First-principles data

Pt2CuSn (P4/mmm); r2SCAN meta-GGA; states at the Fermi level 0.29 per eV per atom
La3AcH8 (Pm-3m); r2SCAN meta-GGA; states at the Fermi level 0.30 per eV per atom